Computed values

At the GGA-PBEsol level, neutral interstitial Pt (Pt_{i}) in AlCuPtY3Mg3 in P3 (27 atoms per supercell, pure elements as reference) shows a ΔEf of -1.01 eV.